Calculated properties

formula	case	theory	remark	result
aluminum nitride	complex formed by a hafnium-for-aluminum substitution and an yttrium-for-aluminum substitution, charge +1	r²SCAN	-	q_Bader(N) for one atom 1.3 Å from the defect center -2.05 e; q_Bader(N) for one atom 2.0 Å from the defect center -2.20 e; N Bader charge (mean of 2 atoms, 2.7 Å from defect centre) -2.27 e; q_Bader(Al) for one atom 2.8 Å from the defect center 2.40 e; N Bader charge (mean of 2 atoms, 3.1 Å from defect centre) -2.18 e; q_Bader(N) for one atom 3.3 Å from the defect center -2.40 e
gaseous MgF(NH2)	name: amidofluoromagnesium	binary-encounter-Bethe (BEB) theory on G0W0 levels//ωB97X-D3(BJ)	this method missed its lab check	peak electron-impact TICS 6.65 Å²